Calculated properties

Task: estimate the GLLB-SC result for alumina (#160) (+2.4% [0001] uniaxial strain).
Answer: electron band mass 0.41 mₑ